First-principles data

| Compound | Case | Method | Remark | Result |
|---|---|---|---|---|
| polar Pca2₁ phase of Hf0.5Zr0.5O2 with 3.12 cat.% Be and compensating vacancies on 1.56% of O sites | epitaxially strained to the (001) plane of the polar phase at +2% biaxial strain, in its own lowest-energy orientation, single Zr16Hf15BeO63 SQS | r²SCAN+rVV10 | - | ECN of Be 3.0; mean bond distance of Be to its bonded neighbours 1.564 Å; ECN of Hf 6.6; mean bond distance of Hf to its bonded neighbours 2.133 Å; ECN of Zr 6.5; mean bond distance of Zr to its bonded neighbours 2.149 Å |
| single Cl-for-O substitution in an amorphous oxide with cation composition In:Ga:Zn = 1:3:2 | parent site O, CN = 3: Ga (1.85 Å), In (2.09 Å), In (2.09 Å) | DD-PBE0 | a learned potential made the glass; not checked against measurements; one site in one model | reaction energy for filling the oxygen vacancy with ½Cl2 (charge state 0 → +1, Fermi level at the CBM, negative if favorable) -0.50 eV |